crystal; symmetry; theory; incompressibility K [GPa]
Ba4SrNb3O12; Im-3m; r2SCAN; 143